InGaZnO4 (space group P2/m), Zn on Ga's site next to Zn on Ga's site, Ga and Zn ordered in rows, charge 0, spin 1, about C2h symmetry, nucleus: Zn with 4 O at 1.93 to 2.01 Å, part of the defect, 2.01 Å from the atom with the most spin, mean of 2 alike
functional: DD-PBE0 on HSE06 geometries
remark: the isotropic part lacks core polarization
isotropic hyperfine coupling constant of ⁶⁷Zn: -20.1 MHz
axial component (A∥ − A_iso)/2 of the ⁶⁷Zn hyperfine tensor: 1.95 MHz

Ru at the Σ13 (510)[001] symmetric tilt grain boundary in bcc Mo, X_Mo substitutional at the GB, distance to GB plane 1.6 Å, one X atom per 0.76 nm²
functional: r2SCAN
remark: this method missed its lab check
segregation energy relative to a substitutional site in bulk Mo (negative = favorable segregation): -0.20 eV

Cl-terminated Si(001)-(2×1), reaction SiH2(g) + Cl* → SiH2Cl* (insertion in a surface bond) at a surface Si atom, in-plane supercell area 2.36 nm²
functional: r2SCAN+rVV10
remark: a structure isn't fully relaxed
zero-point vibrational energy (ZPVE) correction to the reaction energy of the product relative to the separated reactants: 0.18 eV

α-cristobalite SiO2(101) slab with single (Q3) silanols at a coverage of 4.9 nm⁻², C atom (in C12H29HfN3; bonded to H, N and C) of the adsorbed product of the step O-Hf(NEt2)3* + H → O-Hf(NEt2)2(NEtCHMe)* + H2 (earlier: Hf(NEt2)4 binds at O-H and loses NEt2 as HNEt2), adsorbed at an areal density of 0.61/nm²
functional: r2SCAN ΔSCF on r2SCAN+rVV10 geometries
remark: not checked against measurements; the product may have lower forms; about the mean of a spin-split line
core-level C 1s binding-energy shift (relative to C bonded to 2 H, N and C in gaseous Hf(NEt2)4): -0.69 eV
initial-state part of the C 1s shift (relative to C bonded to 2 H, N and C in gaseous Hf(NEt2)4): 0.56 eV
final-state (screening) part of the C 1s shift (relative to C bonded to 2 H, N and C in gaseous Hf(NEt2)4): -1.25 eV

Ru(0001), with a quarter layer of O in hcp hollows (2×2), C atom (in CH3Ga; bonded to 3 H and Ga) of reacted GaMe3 (split into CH3Ga (on Ru) and 2 × CH3 (on Ru)), coverage 0.99 per nm²
functional: PBEsol ΔSCF on r2SCAN+rVV10 geometries
remark: not checked against measurements; other products may be lower
C 1s core-electron binding energy shift (ΔCEBE) from C attached to 3 H and one Ga in gaseous Me3Ga, with the substrate's pre-adsorption work function φ added: -0.62 eV

GaN (space group P63mc, No. 186), antimony on a nitrogen site at an I2-type (0001) stacking fault, q = 0
functional: r2SCAN
Bader charge of Sb at the site nearest the fault plane: -0.67 e
shortest interatomic distance from Sb at the site adjacent to the fault plane (closest site): 2.365 Å
Q_Bader(Sb), far from the fault: -0.71 e
shortest interatomic distance to Sb at a site far from the fault: 2.37 Å
relaxation volume far from the fault: 24.5 Å3

trifluoroacetylacetone (enol) adsorbed on fluorinated monoclinic HfO2(-111), with 18.3 F per nm², undissociated, 0.76 molecules/nm²
functional: rev-vdW-DF2//r2SCAN+rVV10
remark: not checked against measurements; the surface is metastable, as it has a lower form; a bond of the surface opens
ΔE_ads (negative means binding): -1.08 eV

gaseous AsO2Br⁻, doublet, anion of: bromodioxoarsenic
functional: ωB97X-D3(BJ)
central atom–ligand distance d(As–O): 1.645 Å
As–Br distance: 2.494 Å
θ(Br–As–O): 106 degrees
angle subtended at As by two O atoms: 121 degrees

amorphous Si3N4 with surface densities of 4.3 NH2 and 4.3 NH per nm², reaction Ru(tmm)(CO)3 → RuC7H6O3(NH2)* (in which the surface's Si-N bond parts, with what it took from the surface in brackets; Ru(tmm)(CO)3 = tricarbonyl(trimethylenemethane)ruthenium), A = 1.16 nm², P = 10 Pa
functional: transition-state theory on rev-vdW-DF2//r2SCAN+rVV10
remark: this method missed its lab check on sticking probabilities; its edge-sharing tetrahedra may be unusually reactive; one patch of a glass that a learned potential made; the product can fall back, so it assumes a further step that takes 1 s; the slab has a lower form; with estimated vibrations
base-10 logarithm of the per-site net rate in s⁻¹ at 150 °C, assuming no competing reactions: -14.8
base-10 logarithm of the per-site net rate in s⁻¹ at 250 °C, assuming no competing reactions: -12.5
base-10 logarithm of the per-site net rate in s⁻¹ at 350 °C, assuming no competing reactions: -12.2
base-10 logarithm of the per-site net rate in s⁻¹ at 450 °C, assuming no competing reactions: -12.6

Si dangling bond with three Si back-bonds in the near-interface region of Si(001) covered by Al2O3, 0.6 Å into the Si from interface 2, the lower (001) face of Si against Al2O3, Fermi level at the VBM of Si, against H2 molecules
functional: HSE06
remark: one site in one model; not checked against measurements
defect formation energy with the hydrogen-passivated site as the starting structure, charge +1: 1.19 eV
defect formation energy with the hydrogen-passivated site as the starting structure, charge 0: 1.21 eV
defect formation energy with the hydrogen-passivated site as the starting structure, charge -1: 1.97 eV

free-standing (110) slab of monoclinic (P21/c) Hf0.5Zr0.5O2 with 8 cation layers, layered Hf/Zr ordering, 4 adsorbed H2O per face, 38 Å² surface cell
functional: r2SCAN on r2SCAN+rVV10 geometries
remark: not checked against measurements; some molecules are loosely bound and turn easily; sensitive to the arrangement of H
magnitude of the vacuum-level step across the film: 0.12 eV

Co(0001), with a full layer of H in fcc hollows versus amorphous SiO2 with 4.1 OH per nm², initial uptake of HfCl4 after the inhibitor (dimethylamino)trimethylsilane (100 Pa; a layer with a one-molecule gap in each cell wherever it stays), precursor at 10 Pa
functional: transition-state theory on r2SCAN+rVV10 (no better than guessing on published processes)
remark: this method missed its lab check on sticking probabilities; first steps on ideal surfaces, not a film's selectivity; one patch of a glass that a learned potential made; the limits are for a further step that takes 1 s or no time; the slab has a lower form; this approach missed its lab check on selectivity; uptake on H-covered Co may be too high; uptake on SiO2 may be too high
lower limit of log10 of the uptake rate on H-covered Co over that on SiO2 (150 °C): -17.8
lower limit of log10 of the uptake rate on H-covered Co over that on SiO2 (250 °C): -16.9
upper limit of log10 of the uptake rate on H-covered Co over that on SiO2 (150 °C): -6.7
upper limit of log10 of the uptake rate on H-covered Co over that on SiO2 (250 °C): -5.6

SiF2CH3 adsorbed on Si-terminated PtSi(011) (axes b < a < c)
functional: rev-vdW-DF2
shortest silicon-silicon bond from adsorbate to surface: 2.35 Å
C–H bond length in the adsorbate: 1.10 Å
C–Si bond length in the adsorbate: 1.85 Å
Si–F bond length in the adsorbate: 1.61 Å

isolated Mo adatom on Cu(110) under 1.5% biaxial tensile strain
functional: transition-state theory on RPBE with r2SCAN+rVV10's prefactor
remark: not checked against measurements; the adatom is metastable, as it's lower once it enters or rearranges the surface
site-to-site jump frequency per path along the easiest direction at 25 °C: 3.9e+09 s⁻¹
site-to-site jump frequency per path along the easiest direction at 100 °C: 1.3e+10 s⁻¹
site-to-site jump frequency per path along the easiest direction at 250 °C: 5.1e+10 s⁻¹

alpha-Al2O3 (space group R-3c, No. 167), substitutional rhodium on the aluminum site
functional: DD-RSH-CAM
remark: less sure for a partly filled d or f shell; a charge may not be stable; the carriers may be the host's own; the host's gap may be too wide
trap level Et − Ev (3+/4+): 0.49 eV
trap depth Ec − Et (3+/4+): 9.49 eV
trap level Et − Ev (2+/3+): 0.70 eV
trap depth Ec − Et (2+/3+): 9.28 eV